Simulation summary

r2SCAN run on ZrIrPtIn in I-4m2 finished: average Bader charge of Zr = 1.76 e, average Bader charge of Ir = -1.20 e, average Bader charge of Pt = -1.13 e, average Bader charge of In = 0.57 e
r2SCAN run on Nb₄GeC₂As in P6̄m2 finished: ρ × λ (worst axis) = 17.8 ×10⁻¹⁶ Ω m²